Co4SiGe3 in R3, rhombohedral, Bi substituting for Si, 1 in 4 by PW91 (remark: doubtful: it includes the strain energy of another functional's geometry) → substitution energy 3.00 eV
Cu2GaInO4 (11-20) in P-3m1, trigonal, 7.8 Å film by DFT (PBEsol) → calculated smallest direct gap 0.321 eV
TiSiO4 in P321, trigonal, N substituting for O (next to 1 Si and 1 Ti), 4.17% N by DFT (PBEsol) → lattice constant a 5.271 Å, lattice constant c 9.348 Å, mean distance from the doped site to its 2 nearest neighbours 1.791 Å, change in volume per atom 0.389 %
BiSbTe3 in R3m, rhombohedral, two-dimensional (2D) nanosheet, 3 layers by HSE06@PBE (remark: doubtful) → ionization potential 4.74 eV